Compound	Space group	System	Method	Result	experiment
rhombohedral MgHfO₃	No. 148	(10-11) slab, thickness t = 4.4 Å	HSEsol	calculated direct band gap 5.492 eV	-
trigonal CaBi₂O₆	No. 162	(11-20) slab, thickness t = 8.3 Å	HISS	calculated direct band gap 3.049 eV	-
BaPdS2	Cmcm	(110) surface, 17.0 Å film	DFT-LDA	calculated direct band gap 0.454 eV	-
monoclinic GaAl₃P₂Sb₂	No. 8	-	HISS	calculated direct band gap 1.742 eV	-
CaInClBr2	Cmcm	(100) surface, 8.5 Å film	HSE06 hybrid DFT	calculated direct band gap 3.563 eV	-
monoclinic SrInClBr₂	No. 11	(010) slab, thickness t = 11.8 Å	TASK	calculated direct band gap 5.113 eV	-
monoclinic Cd₅STe₄	No. 8	(010) slab, thickness t = 4.5 Å	HSE06 hybrid DFT	calculated direct band gap 2.802 eV	-
Sb2S3	P21/m	sheet, 3 layers	r²SCAN+rVV10	calculated direct band gap 1.240 eV	bulk Sb2S3 (Pnma): smallest direct gap 1.72 eV (single crystal, optical absorption)
trigonal Cd₃STe₂	No. 156	(11-20) slab, thickness t = 4.4 Å	GGA-PBEsol	calculated direct band gap 2.043 eV	-
orthorhombic RbK₂I₃	No. 71	-	PBEsol+D3(BJ)	calculated direct band gap 3.612 eV	-
hexagonal NaICl₂	No. 194	(10-10) slab, thickness t = 3.8 Å	HSE06 hybrid DFT	calculated direct band gap 3.152 eV	-
AgAlS2	Pna21	(010) surface, 3.9 Å film	HSE06 hybrid DFT	calculated direct band gap 3.951 eV	bulk AgAlS2 (chalcopyrite, I-42d): band gap 3.13 eV
orthorhombic RbO₄Br	No. 62	(100) slab, thickness t = 14.1 Å	PBEsol+D3(BJ)	calculated direct band gap 3.588 eV	-
orthorhombic MgSnO₂	No. 40	-	r2SCAN meta-GGA	calculated direct band gap 2.733 eV	-
Cs2SnZn2Te4	C2/m	(010) surface, 6.7 Å film	HSE06 hybrid DFT	calculated direct band gap 1.803 eV	-
monoclinic W₂SnS₅Te	No. 8	2D sheet, 1-layer slab	HISS	calculated direct band gap 1.124 eV	-
trigonal Ca₂MgO₃	No. 164	(11-20) slab, thickness t = 8.1 Å	r²SCAN+D3(BJ)	calculated direct band gap 2.704 eV	-
MgPb3SnS5	R3m	(11-20) surface, 4.0 Å film	TASK	calculated direct band gap 3.044 eV	-
rhombohedral ZnCN₂	No. 166	-	HSEsol	calculated direct band gap 4.551 eV	-
Cu2CdGeSSe3	Cm	(010) surface, 16.0 Å film	HSE06 hybrid DFT	calculated direct band gap 1.511 eV	-
monoclinic Ba₂HgO₂Br₂	No. 12	(010) slab, thickness t = 8.5 Å	HISS+SOC	calculated direct band gap 5.063 eV	-
HfTiS4	P21	-	GW (G0W0 from r²SCAN)	calculated direct band gap 1.554 eV	-
MgCdSeTe	Cc	-	HSE06 hybrid DFT	calculated direct band gap 2.288 eV; hole effective mass (harmonic mean over directions) 0.397 m_0	-
rhombohedral Sn₂O₃	No. 148	2D sheet, N = 2 layers	SOGGA	calculated direct band gap 2.783 eV	-